First-principles data

r2SCAN+rVV10 run on shorted Hf0.5Zr0.5O2 FeCAP (Pca21 phase, (001) orientation) with RuAl(110) on both sides, 8 cation planes thick, ordered alloy, CsCl-type RuAl strained to fit the film, abrupt single-domain model, polarization counted from cubic fluorite, with 1/2 O added and 1/2 H added for each outermost cation at its top interface, polarized toward the top interface, at the interface that the polarization points toward (remark: not checked against measurements) finished: density of atomic contacts across the interface between film-side H and electrode-side Ru = 3.8 per nm², minimum d(H–Ru) across the interface (film H, electrode Ru) = 1.63 Å, mean separation of film H and electrode Ru atoms in contact across the interface = 1.66 Å, density of atomic contacts across the interface between film-side O and electrode-side Al = 7.6 per nm², minimum d(O–Al) across the interface (film O, electrode Al) = 1.80 Å, mean separation of film O and electrode Al atoms in contact across the interface = 1.85 Å